r²SCAN+rVV10 gives a-ZrO2–GeO2–TeO2 (77 mol% ZrO2, 5 mol% GeO2, 18 mol% TeO2) (remark: a learned potential made the glass) a harmonic lattice specific heat CV at 500 K of 0.519 J g⁻¹ K⁻¹ and a harmonic lattice specific heat CV at 600 K of 0.537 J g⁻¹ K⁻¹.

r²SCAN+rVV10 predicts that a-Al0.6Si0.25Sc0.15O0.65N0.65 (remark: a learned potential made the glass) has a harmonic lattice specific heat CV at 500 K of 0.953 J g⁻¹ K⁻¹ and a harmonic lattice specific heat CV at 600 K of 1.01 J g⁻¹ K⁻¹.